Calculated properties

## amorphous In-Ga-Zn oxide (In:Ga:Zn = 2:1:3), O atom (bonded to 1 In and 2 Ga; 2.81 Å from the defect) at interstitial H (charge +1; as a hydroxyl; nearest metals Ga at 2.4 Å, In at 2.5 Å, Zn at 2.6 Å, Zn at 2.7 Å and In at 3.2 Å)
HSE06 on r2SCAN geometries results
remark: such values missed their lab check; a learned potential made the glass; includes a lasting rearrangement of the glass
¹⁷O quadrupole coupling C_Q (eQV_zz/h): 5.39 MHz

## In-Ga-Zn oxide (amorphous, 2:3:1 metal atomic ratio), O atom (bonded to 2 In and 1 Ga; to 3 In and 1 Ga without the defect; 2.73 Å from the defect) at an O vacancy (charge 0; the missing O was bonded to 1 In and 2 Ga; nearest metals In at 1.3 Å, Ga at 1.8 Å, Ga at 2.4 Å, In at 3.3 Å and Zn at 3.5 Å)
DFT-r2SCAN results
remark: such values missed their lab check; a learned potential made the glass
¹⁷O quadrupole coupling C_Q (eQV_zz/h): 4.60 MHz
η (EFG): 0.55

## amorphous In-Zn oxide (In:Zn = 1:5), O atom (bonded to 2 In and 2 Zn at 1.98 to 2.18 Å), defect-free, quenched sample 4
HSE06 on r2SCAN geometries results
remark: such values missed their lab check; a learned potential made the glass
¹⁷O quadrupole coupling C_Q (eQV_zz/h): 2.83 MHz

## In-Ga-Zn oxide (amorphous, 1:2:1 metal atomic ratio), O atom (of a hydroxyl; neighbours Ga at 2.03 Å (which has 5 O), Zn at 2.04 Å (4 O), In at 2.16 Å (6 O); H at 0.994 Å; 0.99 Å from the defect) at interstitial H (charge +1; as a hydroxyl; nearest metals Zn at 2.4 Å, Ga at 2.5 Å, In at 2.7 Å, Zn at 2.8 Å and Zn at 2.9 Å)
HSE06 on r2SCAN geometries results
remark: such values missed their lab check; a learned potential made the glass
¹⁷O quadrupole coupling C_Q (eQV_zz/h): -4.98 MHz
η (EFG): 0.34

## a-GaZnO (Ga:Zn = 1:1), O atom (bonded to 2 Ga and 1 Zn; 1.60 Å from the defect) at an O vacancy (charge 0; the missing O was bonded to 3 Ga; nearest metals Ga at 1.5 Å, Ga at 1.9 Å, Ga at 2.1 Å, Zn at 3.2 Å and Zn at 3.6 Å)
HSE06 on r2SCAN geometries results
remark: such values missed their lab check; a learned potential made the glass; includes a lasting rearrangement of the glass
¹⁷O quadrupole coupling C_Q (eQV_zz/h): 5.72 MHz

## a-GaZnO (Ga:Zn = 1:2), O atom (of a hydroxyl; neighbours Ga at 1.94 Å (which has 3 O), Zn at 2.10 Å (4 O), Zn at 2.12 Å (4 O); H at 0.981 Å; 0.98 Å from the defect) at interstitial H (charge -1; as a hydroxyl; nearest metals Zn at 2.4 Å, Zn at 2.5 Å, Ga at 2.6 Å, Zn at 2.7 Å and Ga at 3.2 Å)
DFT-r2SCAN results
remark: such values missed their lab check; a learned potential made the glass; the structure isn't a minimum in HSE06; metals trap two of the electrons, and in HSE06 such forms are almost never as stable as charge +1; includes a lasting rearrangement of the glass
¹⁷O quadrupole coupling C_Q (eQV_zz/h): -5.72 MHz
η (EFG): 0.51

## a-InZnO (In:Zn = 5:1), O atom (bonded to 4 In; 2.75 Å from the defect) at an O vacancy (charge +2; the missing O was bonded to 2 In and 1 Zn; nearest metals Zn at 2.3 Å, In at 2.5 Å, In at 2.9 Å, Zn at 3.2 Å and In at 3.2 Å)
LAK on r2SCAN geometries results
remark: such values missed their lab check; a learned potential made the glass
¹⁷O quadrupole coupling C_Q (eQV_zz/h): 3.18 MHz

## a-GaZnO (Ga:Zn = 2:1), O atom (bonded to 2 Ga and 1 Zn; 3.99 Å from the defect) at interstitial H (charge -1; as H on metal; nearest metals Zn at 1.6 Å, Ga at 1.8 Å, Ga at 2.9 Å, Zn at 3.1 Å and Zn at 3.2 Å)
LAK on r2SCAN geometries results
remark: such values missed their lab check; a learned potential made the glass; usually not the lowest form at this charge
¹⁷O quadrupole coupling C_Q (eQV_zz/h): -4.77 MHz

## a-InGaO (In:Ga = 1:2), O atom (bonded to 2 In and 2 Ga; 3.95 Å from the defect) at interstitial H (charge -1; as a hydroxyl; nearest metals Ga at 2.4 Å, In at 2.6 Å, Ga at 2.7 Å, Ga at 2.8 Å and Ga at 3.1 Å)
LAK on r2SCAN geometries results
remark: such values missed their lab check; a learned potential made the glass; metals trap two of the electrons, and in HSE06 such forms are almost never as stable as charge +1; includes a lasting rearrangement of the glass
¹⁷O quadrupole coupling C_Q (eQV_zz/h): -1.40 MHz

## In-Ga-Zn oxide (amorphous, 3:2:1 metal atomic ratio), O atom (bonded to 2 In and 2 Ga; 2.47 Å from the defect) at interstitial H (charge -1; as H on metal; nearest metals In at 1.8 Å, In at 1.9 Å, Ga at 2.9 Å, Ga at 3.0 Å and Ga at 3.1 Å)
DFT-r2SCAN results
remark: such values missed their lab check; a learned potential made the glass; usually not the lowest form at this charge; includes a lasting rearrangement of the glass
¹⁷O quadrupole coupling C_Q (eQV_zz/h): -2.96 MHz
η (EFG): 0.86

## low-density non-crystalline InGaZnO<sub>4</sub> (mass density 4.75 g/cm³), O atom (bonded to 1 In, 1 Ga and 1 Zn; 3.79 Å from the defect) at an O vacancy with one H 4.1 Å away (charge +1; as H on metal; the missing O was bonded to 2 Ga and 1 Zn; the metals nearest to the vacant site are Zn at 2.0 Å, Ga at 2.5 Å, Ga at 3.3 Å, In at 3.6 Å and In at 3.7 Å)
LAK on r2SCAN geometries results
remark: such values missed their lab check; a learned potential made the glass; includes a lasting rearrangement of the glass
¹⁷O quadrupole coupling C_Q (eQV_zz/h): 3.41 MHz

## a-InZnO (In:Zn = 1:2), O atom (bonded to 2 In and 2 Zn; 2.76 Å from the defect) at an O vacancy (charge +2; the missing O was bonded to 2 In and 2 Zn; nearest metals Zn at 2.2 Å, Zn at 2.7 Å, In at 2.8 Å, In at 3.0 Å and Zn at 3.1 Å)
DFT-r2SCAN results
remark: such values missed their lab check; a learned potential made the glass
¹⁷O quadrupole coupling C_Q (eQV_zz/h): -1.69 MHz
η (EFG): 0.48

## amorphous In-Zn oxide (In:Zn = 1:1), O atom (bonded to 2 In and 2 Zn; 3.95 Å from the defect) at interstitial H (charge +1; as a hydroxyl; nearest metals In at 2.6 Å, In at 2.7 Å, In at 2.8 Å, Zn at 3.0 Å and In at 3.1 Å)
HSE06 on r2SCAN geometries results
remark: such values missed their lab check; a learned potential made the glass
¹⁷O quadrupole coupling C_Q (eQV_zz/h): -2.20 MHz

## In-Ga-Zn oxide (amorphous, 1:3:6 metal atomic ratio), O atom (bonded to 1 In, 1 Ga and 1 Zn at 1.82 to 2.06 Å) (the highest in coupling of 3 such), defect-free, melt-quenched sample 7
DFT-r2SCAN results
remark: such values missed their lab check; a learned potential made the glass
¹⁷O quadrupole coupling C_Q (eQV_zz/h): 5.60 MHz
η (EFG): 0.36

## a-InGaO (In:Ga = 2:1), O atom (bonded to 4 In; 3.46 Å from the defect) at an O vacancy with one H 4.1 Å away (charge -1; as H on metal; the missing O was bonded to 1 In and 2 Ga; the metals nearest to the vacant site are In at 1.6 Å, In at 1.6 Å, In at 2.9 Å, In at 3.2 Å and Ga at 3.5 Å)
HSE06 on r2SCAN geometries results
remark: such values missed their lab check; a learned potential made the glass; metals trap two of the electrons, and in HSE06 such forms are almost never as stable as charge +1; the sign means little, as η is near 1
¹⁷O quadrupole coupling C_Q (eQV_zz/h): -2.70 MHz

## In-Ga-Zn oxide (amorphous, 4:1:1 metal atomic ratio), O atom (bonded to 2 In, 1 Ga and 1 Zn; 2.92 Å from the defect) at interstitial H (charge -1; as H on metal; nearest metals Ga at 1.6 Å, In at 2.8 Å, In at 3.1 Å, In at 3.3 Å and Ga at 3.3 Å)
HSE06 on r2SCAN geometries results
remark: such values missed their lab check; a learned potential made the glass; usually not the lowest form at this charge
¹⁷O quadrupole coupling C_Q (eQV_zz/h): 3.48 MHz

## a-InGaO (In:Ga = 1:5), O atom (bonded to 3 Ga at 1.88 to 1.94 Å), defect-free, melt-quenched sample 5
DFT-r2SCAN results
remark: such values missed their lab check; a learned potential made the glass
¹⁷O quadrupole coupling C_Q (eQV_zz/h): 6.17 MHz
η (EFG): 0.17

## a-InGaO (In:Ga = 1:1), O atom (bonded to 2 In and 1 Ga at 1.85 to 2.10 Å), defect-free, melt-quenched sample 7
HSE06 on r2SCAN geometries results
remark: such values missed their lab check; a learned potential made the glass
¹⁷O quadrupole coupling C_Q (eQV_zz/h): 4.35 MHz

## amorphous In-Ga-Zn oxide (In:Ga:Zn = 10:1:1), O atom (bonded to 3 In and 1 Ga; 3.79 Å from the defect) at an O vacancy with one H 3.1 Å away (charge -1; as H on metal; the missing O was bonded to 4 In; the metals nearest to the vacant site are In at 1.7 Å, In at 1.9 Å, In at 2.2 Å, In at 3.1 Å and In at 3.7 Å)
HSE06 on r2SCAN geometries results
remark: such values missed their lab check; a learned potential made the glass; it may ionize in a larger cell; metals trap two of the electrons, and in HSE06 such forms are almost never as stable as charge +1
¹⁷O quadrupole coupling C_Q (eQV_zz/h): -2.08 MHz

## In-Ga-Zn oxide (amorphous, 1:4:1 metal atomic ratio), O atom (bonded to 1 In and 2 Ga; to 2 Ga and 1 Zn without the defect; 2.50 Å from the defect) at an O vacancy holding one H (charge +1; as H on metal; the missing O was bonded to 1 In and 2 Ga; nearest metals Ga at 2.0 Å, In at 2.1 Å, Ga at 2.2 Å, Ga at 3.1 Å and In at 3.6 Å)
HSE06 on r2SCAN geometries results
remark: such values missed their lab check; a learned potential made the glass
¹⁷O quadrupole coupling C_Q (eQV_zz/h): -4.40 MHz

## In-Ga-Zn oxide (amorphous, 1:1:4 metal atomic ratio), O atom (bonded to 1 Ga and 2 Zn; 1.69 Å from the defect) at interstitial H (charge +1; as a hydroxyl; nearest metals Zn at 2.4 Å, Ga at 2.4 Å, Zn at 2.6 Å, In at 2.7 Å and Ga at 2.8 Å)
DFT-r2SCAN results
remark: such values missed their lab check; a learned potential made the glass; includes a lasting rearrangement of the glass; the sign means little, as η is near 1
¹⁷O quadrupole coupling C_Q (eQV_zz/h): -3.35 MHz
η (EFG): 0.97

## a-GaZnO (Ga:Zn = 5:1), O atom (bonded to 3 Ga; 3.53 Å from the defect) at interstitial H (charge -1; as H on metal; nearest metals Ga at 1.6 Å, Ga at 1.6 Å, Ga at 2.9 Å, Ga at 3.0 Å and Ga at 3.3 Å)
DFT-r2SCAN results
remark: such values missed their lab check; a learned potential made the glass; usually not the lowest form at this charge
¹⁷O quadrupole coupling C_Q (eQV_zz/h): 4.88 MHz
η (EFG): 0.72

## a-GaZnO (Ga:Zn = 1:5), O atom (bonded to 4 Zn; 3.13 Å from the defect) at interstitial H (charge +1; as a hydroxyl; nearest metals Zn at 2.3 Å, Zn at 2.5 Å, Zn at 2.5 Å, Zn at 2.6 Å and Zn at 2.7 Å)
LAK on r2SCAN geometries results
remark: such values missed their lab check; a learned potential made the glass
¹⁷O quadrupole coupling C_Q (eQV_zz/h): -1.21 MHz

## a-InZnO (In:Zn = 2:1), O atom (bonded to 2 In and 2 Zn; to 1 In and 2 Zn without the defect; 2.92 Å from the defect) at two interstitial H from a split H2 (charge 0; as one H on metal and a hydroxyl; the metals nearest to either H are Zn at 1.6 Å, Zn at 2.4 Å, In at 2.5 Å, Zn at 2.6 Å and In at 2.7 Å)
DFT-r2SCAN results
remark: such values missed their lab check; a learned potential made the glass
¹⁷O quadrupole coupling C_Q (eQV_zz/h): 0.84 MHz
η (EFG): 0.87

## In-Ga-Zn oxide (amorphous, 3:1:1 metal atomic ratio), O atom (bonded to 3 In and 1 Ga; to 3 In without the defect; 3.43 Å from the defect) at interstitial H (charge -1; as a hydroxyl; nearest metals Zn at 2.4 Å, Zn at 2.7 Å, In at 2.7 Å, In at 2.9 Å and In at 2.9 Å)
HSE06 on r2SCAN geometries results
remark: such values missed their lab check; a learned potential made the glass; metals trap two of the electrons, and in HSE06 such forms are almost never as stable as charge +1; includes a lasting rearrangement of the glass
¹⁷O quadrupole coupling C_Q (eQV_zz/h): 3.11 MHz

## In-Ga-Zn oxide (amorphous, 2:1:2 metal atomic ratio), O atom (bonded to 1 In, 1 Ga and 2 Zn; 3.32 Å from the defect) at an O vacancy holding one H (charge -1; as H on metal; the missing O was bonded to 2 In and 2 Zn; nearest metals In at 2.0 Å, Zn at 2.0 Å, In at 2.1 Å, Zn at 2.3 Å and Ga at 3.4 Å)
LAK on r2SCAN geometries results
remark: such values missed their lab check; a learned potential made the glass; it may ionize in a larger cell; metals trap two of the electrons, and in HSE06 such forms are almost never as stable as charge +1
¹⁷O quadrupole coupling C_Q (eQV_zz/h): 2.33 MHz

## amorphous In-Ga-Zn oxide (In:Ga:Zn = 1:1:2), O atom (bonded to 1 In, 1 Ga and 2 Zn; 3.74 Å from the defect) at an O vacancy (charge +2; the missing O was bonded to 1 Ga and 3 Zn; nearest metals Zn at 1.7 Å, Zn at 2.4 Å, Ga at 2.4 Å, Zn at 3.0 Å and Ga at 3.3 Å)
DFT-r2SCAN results
remark: such values missed their lab check; a learned potential made the glass; includes a lasting rearrangement of the glass
¹⁷O quadrupole coupling C_Q (eQV_zz/h): -3.07 MHz
η (EFG): 0.83

## amorphous In-Ga-Zn oxide (In:Ga:Zn = 5:1:3), O atom (bonded to 3 In and 1 Zn at 2.07 to 2.26 Å), defect-free, quenched sample 6
DFT-r2SCAN results
remark: such values missed their lab check; a learned potential made the glass
¹⁷O quadrupole coupling C_Q (eQV_zz/h): 2.29 MHz
η (EFG): 0.37